Simulation summary

DFT (LDA) run on triclinic Al3Ca3N5 in P-1, no. 2, compare: mixture finished: calculated LDA band gap = 2.83 eV
DFT (LDA) run on cubic AuRhTa6 in Pm-3, no. 200, compare: elements finished: calculated LDA band gap = 0.00 eV